{"formula": "CsAg₂RhF₆ (cesium silver rhodium fluoride)", "sg": "R3̄, No. 148", "case": "+1.6% strain along the [112̄0] axis, no transverse cell relaxation", "xc": "optB88-vdW", "calculated E_gap [eV]": 1.59}